Computed values

rev-vdW-DF2 gives the reaction Ti(CH3NCH2)(N(CH3)2)2(Cp)* → Ti(N(CH3)2)2(Cp)* + CH3NCH2* on Si/Ti-terminated C54-TiSi2(131) (axes a < b < c) (remark: the barrier may be too low, as DFT didn't follow the whole path; an earlier saddle may be higher) a dTS(Ti-N), breaking bond of 3.62 Å, a ν_imag of the transition state (magnitude, slab frozen) of 54 cm-1, a q_ads(TS), net Bader charge of -1.27 e and a zero-point vibrational energy correction to the forward reaction barrier of -0.02 eV.